Calculated properties

crystal & functional & remark & result \\
\hline
PdTe (10$\bar{1}$0)/Bi$_2$MgO$_6$ (110) interface & r2SCAN+rVV10 with HSE06 band edges & this method failed a lab check: a barrier's change between two metals on one substrate & E$_c$ − E$_F$ at the interface -0.90 eV; E$_F$ − E$_v$ at the interface 1.96 eV \\
Au on HfSiO$_4$ & r²SCAN & a learned potential made the glass & Φ$_m$,vac (separated metal slab) 5.119 eV; unrelaxed W$_{ad}$ 0.215 J/m^2 \\